DFT results

PBEsol run on TlCuSb2Te4 (Cmc2_1, orthorhombic) finished: net magnetic moment = 0.0 μB/atom
GW (G0W0 from r²SCAN) run on LiBiS2 (R-3m), start: r²SCAN finished: theoretical band gap = 2.1 eV
PBE run on Rb2Mn5Te6 (F222, orthorhombic) finished: formation energy = -0.5 eV/atom
r²SCAN+U run on Fe3VO4(OH)4 (Cm, monoclinic) finished: largest atomic moment = 3.95 μB, magnetisation = 0.00 T, lead of parallel spins over the best other order = -48 meV per magnetic atom
r²SCAN+U run on VReBr6 (P31m) finished: largest atomic moment = 2.35 μB, magnetisation = 0.00 T
r²SCAN+U run on NiMnVO4 (Imma, orthorhombic) finished: density = 5.01 g/cm³
HSE06 run on Nb9O18I10 (C2/m) finished: theoretical band gap = 1.4 eV
r2SCAN run on ordered Mg0.5Zn0.5Se (I-42d, tetragonal) finished: net magnetic moment = 0.0 μB/atom
r²SCAN+rVV10 run on Li2SrCl4 (I-42m, tetragonal) finished: density = 2.61 g/cm³, energy above competing phases = 141 meV/atom, cohesive energy = 3.82 eV/atom
r2SCAN run on CsCrCl3 (Pm-3m) finished: largest atomic moment = 3.58 μB, magnetisation = 0.36 T, size of the spin polarisation at Fermi level = 100 %, lead of parallel spins over the best other order = 63 meV per magnetic atom; vs experiment: CsCrCl3 (phase not stated): ordered moment = 3.2 μB (for Cr, neutron diffraction)
r2SCAN run on SrMnN (P4_2/mmc, tetragonal) finished: formation energy = -0.7 eV/atom
PBE run on LuPaIr2 (Amm2, orthorhombic) finished: volume = 21 Å³/atom